First-principles data

According to rev-vdW-DF2, the reaction Mo(PhEt)2(g) + 16 H2O2(g) → Mo(s) + 16 CO2(g) + 26 H2(g) (PhEt: ethylbenzene) (remark: this method missed its lab check, putting depositions too far uphill) has an electronic reaction energy of -39.66 eV, a reaction free energy with each gas at 1 bar (200 °C) of -58.71 eV, a reaction free energy with each gas at 1 bar (300 °C) of -61.66 eV and a reaction free energy with each gas at 1 bar (400 °C) of -64.64 eV.